Within r²SCAN, the (001) surface of tetragonal PuRh2Si2 (I4/mmm) (outermost layer Si, subsurface 2 Rh) is found to have a work function of 4.66 eV.